First-principles data

[SevenNet-0 (machine-learned potential)] ScAsSb [P4/nmm, #129]: lowest optical phonon at the zone centre (negative if imaginary) = -64.63 cm⁻¹
[PET-OMat-S (machine-learned potential)] SrCu3InS4 [Ama2]: lowest optical phonon at the zone centre (negative if imaginary) = 29.78 cm⁻¹